Computed values

formula	space group	case	method	remark	ΔE_sub [eV]
hexagonal CaCdGeP₂	P6₃mc, #186	Au replacing Cd (Au_Cd), 1 in 6	PW91	doubtful: it includes the strain energy of another functional's geometry	0.39